First-principles data

compound	symmetry	system	theory	remark	result
amorphous In-Ga-Zn-O (In:Ga:Zn = 4:1:1)	-	O atom (bonded to 4 In; 3.62 Å from the defect) at interstitial H (charge -1; as a hydroxyl; nearest metals Ga at 2.4 Å, In at 2.6 Å, In at 2.7 Å, In at 2.8 Å and In at 3.2 Å)	HSE06 on r2SCAN geometries	such values missed their lab check; a learned potential made the glass; metals trap two of the electrons, and in HSE06 such forms are almost never as stable as charge +1; includes a lasting rearrangement of the glass	nuclear quadrupole coupling constant C_Q of ¹⁷O -2.35 MHz
a 2-atom Pt cluster on hydroxylated α-Al2O3(0001), with 15.3 bridging OH per nm²	-	lowest form found, unreacted with the surface	rev-vdW-DF2	the same calculation in r2SCAN+rVV10 missed its lab check; the program warned about an electronic state	Eb/n relative to isolated gas-phase atoms (positive = bound) 2.85 eV
amorphous Ga-Zn oxide (Ga:Zn = 2:1)	-	Zn atom (bonded to 5 O at 1.99 to 2.16 Å), defect-free, quenched sample 1	r2SCAN with semicore states	such values missed their lab check; a learned potential made the glass	⁶⁷Zn NQCC (C_Q) 17.9 MHz
HZO	Cmmm	interstitial phosphorus (P_i), under the most favourable growth conditions for the dopant, Δμ_P = 0 eV relative to the elemental phase	r2SCAN with HSE06 band edges	a lower state may be missing; not checked against measurements	defect formation energy at the valence band maximum (q = -5) 25.50 eV; midgap formation energy 1.38 eV
single Ni adatom supported on a MoS2 monolayer sheet	-	-	rev-vdW-DF2	the same calculation in r2SCAN+rVV10 missed its lab check on metal adatoms; the program warned about an electronic state	adatom adsorption energy E_ads (gas-phase atom as zero, negative if bound) -3.424 eV
a-Si3N4 slab terminated by NH2 (4.3 nm⁻²) and NH (4.3 nm⁻²)	-	reaction N-H* + Hf(MeCp)2Me2 → N-Hf(MeCp)2Me* + CH4 (Hf(MeCp)2Me2 = dimethylbis(methylcyclopentadienyl)hafnium) at a full inhibitor layer of acetylacetone (enol) (bound by Hacac + NH2* → C5H7O2* + NH3; 3.4 per nm²), supercell area 1.16 nm², p_gas = 10 Pa	transition-state theory on HSE06-D3(BJ)//r2SCAN+rVV10	not checked against measurements; from a constrained structure, not a true saddle; its edge-sharing tetrahedra may be unusually reactive; one patch of a glass that a learned potential made; the slab has a lower form; with estimated vibrations	log10[k(250 °C)/s⁻¹] for the adsorbed precursor state reacting -71.4
monoclinic hafnia	P21/c	tungsten substituting for hafnium (WHf), charge +1, spin 1/2, about C1 symmetry, nucleus: Hf with 7 O at 2.04 to 2.23 Å, 3.42 Å from the atom with the most spin	HSE06	hardly checked against measurements for such a metal; the isotropic part lacks core polarization	A_iso(¹⁷⁷Hf) 26.4 MHz; dipolar ¹⁷⁷Hf hyperfine coupling constant T (A∥ = a_iso + 2T) 1.02 MHz
atomic N adsorbed on Si-terminated PtSi(011) (axes b < a < c)	-	periodic surface cell of 1.58 square nanometres	rev-vdW-DF2	not checked against measurements; the surface itself rearranges; may be far too high, as forms that rebuild the surface were set aside	E_form per adsorbate (mean, 0.6 nm⁻², N2(g) reference) 0.70 eV
amorphous SiO2 with a surface OH concentration of 4.1 per nm²	-	reaction O-H* + SiMe3(OMe) → O-SiMe2(OMe)* + CH4 (first ligand exchange), 1.45 nm² simulation cell	HSE06-D3(BJ)//r2SCAN+rVV10	not checked against measurements; one patch of a glass that a learned potential made; the reference surface relaxed to a lower form	adsorption energy before reaction (negative if bound) -1.11 eV; E(separated products) − E(separated reactants) -1.63 eV; overall reaction energy at the best site found, separated reactants to separated products -2.10 eV; reaction energy ΔE, separated reactants → adsorbed products (before desorption) -1.91 eV; energy needed to release the adsorbed product into the gas phase 0.28 eV
Ta at the Σ11 (113)[1-10] symmetric tilt grain boundary of fcc Ir	-	A = 0.86 nm² per solute	r2SCAN	only its sign was checked against measurements	free-surface minus interface segregation energy per solute atom (Rice-Wang, negative = embrittling), with the most stable site on either fracture surface 0.04 eV; change in work of separation per area, solute in the most favourable surface site on either side of the fracture 0.01 J m⁻²
amorphous In-Ga-Zn oxide (In:Ga:Zn = 2:1:3)	-	In atom (neighbours O at 2.03, 2.16, 2.18 and 2.27 Å; nearest metal Zn at 2.80 Å; 1.98 Å from the defect) with the most spin in its sphere at an O vacancy (charge +1; the missing O was bonded to 1 In and 2 Zn; nearest metals Zn at 1.5 Å, In at 2.0 Å, Zn at 2.6 Å, Zn at 3.3 Å and Zn at 3.4 Å)	r2SCAN	not checked against measurements; a learned potential made the glass; it may ionize in a larger cell; this method's Ga and In couplings were 30 to 70% too small in two measured radicals; the isotropic part lacks core polarization; this form is never the stable one in HSE06	¹¹⁵In Fermi contact hyperfine coupling 2050 MHz; smallest-magnitude eigenvalue of the In-115 hyperfine matrix 1993 MHz; intermediate-magnitude principal value of the ¹¹⁵In hyperfine tensor 2000 MHz; largest-magnitude eigenvalue of the In-115 hyperfine matrix 2158 MHz
Ru(PF3)5(a) → Ru(PF3)4(a) + PF3(a) on nitrogen-precovered ruthenium (0001) at 3.8 N nm⁻²	-	periodic surface cell of 1.59 square nanometres	rev-vdW-DF2	the barrier may be too high, as the path starts above the reactants' lowest state; further bonds break past the saddle	transition-state Ru–P bond length for the bond being broken 3.05 Å; magnitude of the imaginary frequency at the transition state in the rigid-slab approximation 130 cm^-1; transition-state net Bader charge of the adsorbate -0.31 e; ΔZPE‡ (forward) -0.08 eV
gas-phase dissociative ionization e⁻ + SnCl2(NHMe2) → SnCl(NHMe2)⁺ + Cl + 2 e⁻	-	-	r2SCAN-D4//ωB97X-D3(BJ)	not checked against measurements	thermodynamic threshold energy at 0 K 10.24 eV
the reaction MoF2* + H* → MoF* + HF* on Si-terminated hexagonal MoSi2(10-11)	-	-	optB88-vdW//rev-vdW-DF2	the same calculation in rev-vdW-DF2 missed its lab check; the saddle is only one stage's, and another may be higher; DFT didn't follow the whole path	energy barrier measured from the isolated adsorbed reactants 1.38 eV
beta-silicon carbide	-	calcium substituting for silicon (CaSi), chemical potentials referenced to the elemental phases	rev-vdW-DF2 with HSE06 band edges	not converged with the cell's size; not checked against measurements	midgap formation energy 6.10 eV; thermodynamically stable charge state at EF = E_VBM + Eg/2 0.00 e
gaseous AlH2(vinyl)	-	name: dihydrido(vinyl)aluminium	PBE0-D3(BJ)//ωB97X-D3(BJ)	not checked against measurements	ionisation energy (vertical) 10.21 eV; adiabatic ionization potential 9.21 eV; electron affinity (adiabatic) 0.43 eV; anion VDE 0.99 eV
Al2O3 on the cation-terminated (001) face of In0.5Ga0.5As	-	Al atom (bonded to 4 O at 1.70 to 1.79 Å; 1.4 Å into the amorphous Al2O3 from the interface) in a stack	HSE06 ΔSCF	atoms' shifts narrowly missed their lab check; one small model of the interface; the alloy is an ordered stand-in; the frozen core made Al's shifts 12% off in test molecules	Al 2p binding energy shift relative to the average inside the amorphous Al2O3 -0.50 eV
F on O's site in amorphous In-Ga-Zn oxide (In:Ga:Zn = 2:3:1)	-	at an O site originally bonded to Ga at 1.94 Å, Ga at 2.06 Å, In at 2.23 Å, In at 2.37 Å	HSE06	a learned potential made the glass; not checked against measurements; one site in one model	ΔE for filling V_O with ½F2 (q = 0 → +1, EF = E_CBM, negative if favorable) -4.77 eV; ΔE for filling V_O with ½F2 (q = +2 → +1, EF = E_CBM, negative if favorable) -4.71 eV
pristine Mo(110)	-	reaction Hf(NO3)4 → HfN4O12* (scission of its N-O bond), 1.12 nm² periodic slab model	r2SCAN+rVV10	not checked against measurements; other bonds change too	reaction energy to the adsorbed products, relative to the separated reactants -10.32 eV
cation-codoped polar orthorhombic HfO2 containing Y (6.25% of cation sites) and Nb (6.25% of cation sites)	-	fully relaxed Hf28Y2Nb2O64 supercell, one special quasi-random structure	HSE06	not checked against measurements	mean optical dielectric constant 4.48
amorphous In-Ga oxide (In:Ga = 1:5)	-	O atom (neighbours Ga at 1.84 Å (which has 4 O), Ga at 1.93 Å (6 O), Ga at 1.93 Å (5 O); 3.26 Å from the defect) at an O vacancy (charge 0; the missing O was bonded to 1 In and 3 Ga; nearest metals Ga at 1.3 Å, In at 2.2 Å, Ga at 2.4 Å, Ga at 3.0 Å and In at 3.5 Å)	HSE06 ΔSCF on r2SCAN geometries	not checked against measurements; a learned potential made the glass	O 1s core-level shift (CLS) from the mean O binding energy in the pristine film 0.16 eV
vanadium disilicide	P6222	freestanding (0001) thin film (t = 0.63 nm), 3 ML thick	r2SCAN	magnetic here, unlike the bulk, perhaps spuriously	Fermi-level DOS per atom 0.287 states/(eV atom)
F_i defect in amorphous In-Zn oxide, cation ratio In:Zn = 1:5	-	fluoride site at q = -1, bond lengths F–Zn 1.94 Å and F–In 2.31 Å, EF at the CBM, referenced to ½F2	HISS	a learned potential made the glass; not checked against measurements; one site in one model	energy of formation for charge state -1 -4.12 eV
non-crystalline InGaZnO4 formed by cooling at 270 kelvin per picosecond	-	Ga atom (bonded to 4 O at 1.80 to 1.89 Å), pristine, quenched model 4	r2SCAN with semicore states	such values missed their lab check; a learned potential made the glass; the sign means little, as η is near 1	⁷¹Ga NMR quadrupolar coupling parameter C_Q 13.6 MHz